Simulation summary

According to CCSD(T) with measured sublimation enthalpies, the reaction Ru(dmbd)(CO)3(g) + 17 O3(g) → Ru(s) + 6 CO2(g) + 3 CO(g) + 17 O2(g) + 5 H2O(g) (dmbd: 2,3-dimethylbutadiene) has a reaction enthalpy at 298 K of -61.09 eV. At the ωB97M-V with measured sublimation enthalpies level, the reaction 2 MoOCl3(g) + Si2H6(g) → Mo(s) + MoO2Cl2(g) + 2 SiCl2(g) + 3 H2(g) (remark: this method missed its lab check) shows a reaction enthalpy at 298 K of -1.10 eV.